Simulation summary

[DFT-PBEsol] As1 Ga2 P1 (Pmn2₁, orthorhombic), +2% (001) biaxial strain, out-of-plane dimension fixed (remark: doubtful): static k value = 15.1
[SevenNet-0 (machine-learned potential)] Ca2 Fe1 Mn1 Si2 (P4̄m2, tetragonal) (remark: without LO-TO splitting): highest optical phonon frequency at Γ = 364 1/cm